First-principles data

ωB97M-V//r²SCAN+rVV10 predicts that SiH(NMe2)3 adsorbed on amorphous InGaZnO4 with 6.9 OH per nm² (coverage 0.86 per nm², reacted: split into SiC6H18N3 (on O) and H (on Ga), 1 Si-H bond opened) (remark: not checked against measurements; one small patch, and a learned potential made the glass; the surface is metastable, as it has a lower form; other products may be lower) has a reaction energy for chemisorption from the gas, with reaction at the surface (negative = exothermic) of -2.36 eV.